1. native oxide of molybdenum, modeled as amorphous MoO₃ with 4.1 OH per nm², tricarbonyl(trimethylenemethane)ruthenium adsorbed on a full inhibitor layer of butylphosphonic acid (bound by BuPO3H2 + OH* → PC4H10O3* + H2O; 3.4 per nm²), 1.46 nm² cell, gas at 10 Pa: transition-state theory on r²SCAN+rVV10 (remark: not checked against measurements; one patch of a glass that a learned potential made; with estimated vibrations) log10 of the equilibrium fractional coverage by the intact molecule at 250 °C, ignoring reactions -9.3
2. clean Co(0001) surface, MoCl5 adsorbed on a full inhibitor layer of butylphosphonic acid (bound by BuPO3H2 → PC4H10O3* + ½ H2; 5.4 per nm²), less one molecule per cell,, 1.47 nm² cell, gas at 10 Pa: transition-state theory on optB88-vdW//r²SCAN+rVV10 (remark: not checked against measurements; each molecule is taken to wait as the bound ion; it binds more strongly between the inhibitors; the adsorbed precursor is ionized, so this holds only at about one per cell; with estimated vibrations) log10 of the equilibrium fractional coverage by the intact molecule at 400 °C, ignoring reactions -2.9
3. bare Cu(111), HfCl4 adsorbed on a full inhibitor layer of butanoic acid (bound by nPrCOOH → C4H7O2* + ½ H2; 6.1 per nm²), less one molecule per cell,, 1.48 nm² cell, gas at 10 Pa: transition-state theory on rev-vdW-DF2//r²SCAN+rVV10 (remark: not checked against measurements; it binds more strongly between the inhibitors; rates may be too high at low temperature; with estimated vibrations) log10 of the equilibrium fractional coverage by the intact molecule at 250 °C, ignoring reactions -10.7
4. amorphous WO3 with 4.1 OH per nm² (a model of tungsten's native oxide), carrying the product of O-H* + Ru(cymene)(chd) → O-Ru(chd)(cymene·H)*, H2 adsorbed, 1.46 nm² cell, gas at 10 Pa: transition-state theory on rev-vdW-DF2//r²SCAN+rVV10 (remark: not checked against measurements; one patch of a glass that a learned potential made) log10 of the equilibrium fractional coverage by the intact molecule at 250 °C, ignoring reactions -7.0
5. TiN(111), with a full layer of O in the places of the next N, and H on one O in three, carrying the product of O-H* + Mo(MeCp)(CO)2(NO) → O-Mo(CO)2(NO)* + MeCpH, H2 adsorbed, 0.93 nm² cell, gas at 10 Pa: transition-state theory on optB88-vdW//r²SCAN+rVV10 (remark: not checked against measurements) log10 of the equilibrium fractional coverage by the intact molecule at 250 °C, ignoring reactions -7.3
6. θ-TaN(0001), with a full layer of NH in the places of the next N, tetrakis(dimethylamido)hafnium adsorbed, 0.89 nm² cell, gas at 10 Pa: transition-state theory on r²SCAN+rVV10 (remark: not checked against measurements; a structure isn't fully relaxed) log10 of the equilibrium fractional coverage by the intact molecule at 250 °C, ignoring reactions -7.1
7. Si(100)-(2×1) surface with one NH₂ and one H per dimer and all NH₂ groups aligned on one side of the row, (cyclopentadienyl)tris(dimethylamido)hafnium adsorbed, 1.18 nm² cell, gas at 10 Pa: transition-state theory on ωB97M-V//r²SCAN+rVV10 (remark: not checked against measurements) log10 of the equilibrium fractional coverage by the intact molecule at 250 °C, ignoring reactions -7.9
8. bare Mo(110), MoO2Cl2 adsorbed on a full inhibitor layer of benzoic acid (bound by PhCOOH → C7H5O2* + ½ H2; 2.0 per nm²), 1.54 nm² cell, gas at 10 Pa: transition-state theory on rev-vdW-DF2//r²SCAN+rVV10 (remark: not checked against measurements; with estimated vibrations) log10 of the equilibrium fractional coverage by the intact molecule at 400 °C, ignoring reactions -0.4
9. amorphous SiO₂ with 4.1 OH per 100 Å² of surface, bis(hexafluoroacetylacetonato)copper adsorbed on a full inhibitor layer of (dimethylamino)trimethylsilane (bound by SiMe3(NMe2) + H* → SiC3H9* + C2H7N; 2.8 per nm²), less one molecule per cell,, 1.45 nm² cell, gas at 10 Pa: transition-state theory on rev-vdW-DF2//r²SCAN+rVV10 (remark: not checked against measurements; one patch of a glass that a learned potential made; the slab has a lower form; with estimated vibrations) log10 of the equilibrium fractional coverage by the intact molecule at 250 °C, ignoring reactions -7.5
10. hydroxylated monoclinic HfO2(-111), with 2.3 terminal OH and 2.3 bridging OH per nm², tricarbonyl(trimethylenemethane)ruthenium adsorbed on a full inhibitor layer of (dimethylamino)trimethylsilane (bound by SiMe3(NMe2) + H* → SiC3H9* + C2H7N; 3.1 per nm²), 1.31 nm² cell, gas at 10 Pa: transition-state theory on ωB97M-V//r²SCAN+rVV10 (remark: not checked against measurements; with estimated vibrations) log10 of the equilibrium fractional coverage by the intact molecule at 250 °C, ignoring reactions -9.8
11. clean Ru(0001) surface, bis(cyclopentadienyl)nickel adsorbed on a full inhibitor layer of aniline (bound by aniline → C6H6N* + ½ H2; 1.9 per nm²), less one molecule per cell,, 1.57 nm² cell, gas at 10 Pa: transition-state theory on optB88-vdW//r²SCAN+rVV10 (remark: not checked against measurements; with estimated vibrations) log10 of the equilibrium fractional coverage by the intact molecule at 250 °C, ignoring reactions 0.0
12. disordered RuO₂ layer on Ru(0001), with 3.8 OH per nm² (a model of ruthenium's native oxide), tetrakis(dimethylamido)hafnium adsorbed on a full inhibitor layer of pyridine (bound by pyridine → pyridine*; 1.9 per nm²), 1.57 nm² cell, gas at 10 Pa: transition-state theory on r²SCAN+rVV10 (remark: not checked against measurements; one patch of a glass that a learned potential made; the reference layer relaxed to a lower form; with estimated vibrations) log10 of the equilibrium fractional coverage by the intact molecule at 250 °C, ignoring reactions -3.5
13. clean W(110) surface, TaCl5 adsorbed on a full inhibitor layer of butanethiol (bound by BuSH → C4H9S* + ½ H2; 6.1 per nm²), less one molecule per cell,, 1.48 nm² cell, gas at 10 Pa: transition-state theory on r²SCAN+rVV10 (remark: not checked against measurements; it binds more strongly between the inhibitors; rates may be too high at low temperature; the adsorbed precursor is ionized, so this holds only at about one per cell; the reference layer relaxed to a lower form; with estimated vibrations) log10 of the equilibrium fractional coverage by the intact molecule at 400 °C, ignoring reactions -6.2
14. clean NiSi(010) (Pnma setting, b the shortest axis), MoO2Cl2 adsorbed on a full inhibitor layer of aniline (bound by aniline → C6H6N* + H*; 2.7 per nm²), less one molecule per cell,, 1.13 nm² cell, gas at 10 Pa: transition-state theory on rev-vdW-DF2//r²SCAN+rVV10 (remark: not checked against measurements; the slab has a lower form; with estimated vibrations) log10 of the equilibrium fractional coverage by the intact molecule at 400 °C, ignoring reactions 0.0
15. hydroxylated monoclinic ZrO2(-111), with 4.5 bridging OH per nm², carrying the product of Ru(chd)(CO)3 → Ru(chd)(CO)2* + CO, H2 adsorbed, 1.33 nm² cell, gas at 10 Pa: transition-state theory on rev-vdW-DF2//r²SCAN+rVV10 (remark: not checked against measurements) log10 of the equilibrium fractional coverage by the intact molecule at 250 °C, ignoring reactions -7.9
16. amorphous Al2O3 with 7.2 OH per nm², diethylzinc adsorbed on a full inhibitor layer of aniline (bound by aniline + OH* → C6H6N* + H2O; 4.5 per nm²), 1.11 nm² cell, gas at 10 Pa: transition-state theory on r²SCAN+rVV10 (remark: not checked against measurements; one patch of a glass that a learned potential made; the slab has a lower form; with estimated vibrations) log10 of the equilibrium fractional coverage by the intact molecule at 250 °C, ignoring reactions -9.0
17. Co native oxide surface model: wurtzite CoO(0001), 5.7 OH/nm², all bridging, tetrakis(dimethylamido)hafnium adsorbed on a full inhibitor layer of (dimethylamino)trimethylsilane (bound by SiMe3(NMe2) + H* → SiC3H9* + C2H7N; 2.8 per nm²), less one molecule per cell,, 1.40 nm² cell, gas at 10 Pa: transition-state theory on r²SCAN+rVV10 (remark: not checked against measurements; with estimated vibrations) log10 of the equilibrium fractional coverage by the intact molecule at 250 °C, ignoring reactions -13.0
18. bare TiC(100), tetrakis(ethylmethylamido)hafnium adsorbed, 1.21 nm² cell, gas at 10 Pa: transition-state theory on r²SCAN+rVV10 (remark: not checked against measurements; crowded by its periodic images) log10 of the equilibrium fractional coverage by the intact molecule at 250 °C, ignoring reactions 0.0
19. Cu2O(100) with 5.6 bridging OH per nm² (a model of copper's native oxide), carrying the product of O-H* + MoO2(acac)2 → O-MoO2(acac)* + Hacac, H2 adsorbed, 1.43 nm² cell, gas at 10 Pa: transition-state theory on rev-vdW-DF2//r²SCAN+rVV10 (remark: not checked against measurements; the precursor's own reaction is doubtful) log10 of the equilibrium fractional coverage by the intact molecule at 250 °C, ignoring reactions -8.0
20. hydroxylated (0001) surface of hexagonal La₂O₃ with 10.0 OH groups per nm², bis(ethylcyclopentadienyl)ruthenium adsorbed on a full inhibitor layer of butanethiol (bound by BuSH + OH* → C4H9S* + H2O; 5.8 per nm²), less one molecule per cell,, 1.20 nm² cell, gas at 10 Pa: transition-state theory on HSE06-D3(BJ)//r²SCAN+rVV10 (remark: not checked against measurements; the slab has a lower form; the surface has many forms, and lower ones may exist; with estimated vibrations) log10 of the equilibrium fractional coverage by the intact molecule at 250 °C, ignoring reactions -7.5
21. bare Rh(111), MoCl5 adsorbed on a full inhibitor layer of butanethiol (bound by BuSH → C4H9S* + ½ H2; 7.0 per nm²), 0.99 nm² cell, gas at 10 Pa: transition-state theory on rev-vdW-DF2//r²SCAN+rVV10 (remark: not checked against measurements; its electronic state is in doubt; r2SCAN+rVV10's magnetism here may be an artefact; the adsorbed precursor is ionized, so this holds only at about one per cell; with estimated vibrations) log10 of the equilibrium fractional coverage by the intact molecule at 400 °C, ignoring reactions -7.1
22. β-Si₃N₄(0001) slab with coverages of 6.0 nm⁻² for Si-H and 6.0 nm⁻² for NH, bis(ethylcyclopentadienyl)ruthenium adsorbed, 1.50 nm² cell, gas at 10 Pa: transition-state theory on optB88-vdW//r²SCAN+rVV10 (remark: not checked against measurements) log10 of the equilibrium fractional coverage by the intact molecule at 250 °C, ignoring reactions -5.3
23. clean Pt(111) surface, H2 adsorbed on a full inhibitor layer of acetylacetone (enol) (bound by Hacac → C5H7O2* + ½ H2; 2.4 per nm²), 1.67 nm² cell, gas at 10 Pa: transition-state theory on optB88-vdW//r²SCAN+rVV10 (remark: r2SCAN+rVV10 missed its lab check on layers' densities and losses) log10 of the equilibrium fractional coverage by the intact molecule at 250 °C, ignoring reactions -6.8
24. amorphous InGaZnO₄ with 6.9 OH per 100 Å² of surface, bis(ethylcyclopentadienyl)ruthenium adsorbed on a full inhibitor layer of aniline (bound by aniline + OH* → C6H6N* + H2O; 4.3 per nm²), 1.16 nm² cell, gas at 10 Pa: transition-state theory on HSE06-D3(BJ)//r²SCAN+rVV10 (remark: not checked against measurements; one patch of a glass that a learned potential made; the slab has a lower form; with estimated vibrations) log10 of the equilibrium fractional coverage by the intact molecule at 250 °C, ignoring reactions -7.3